Simulation summary

crystal	symmetry	theory	mass per unit volume [g/cm3]	lab value
Ba$_2$ZnSn$_3$	Pmm2, no. 25	DFT-r2SCAN	5.74	-
Ge$_5$As$_2$Te$_8$	P$\bar{3}$m1, no. 164	r2SCAN+rVV10	6.33	density = 6.2 g/cm³ (trigonal, direct measurement)